* tetragonal magnesium manganese telluride MgMn2Te3 (I-4m2, #119): r2SCAN+rVV10 B_0 41 GPa
* hexagonal zirconium ditelluride (P6_3/mmc, #194): r2SCAN+rVV10 B_0 29 GPa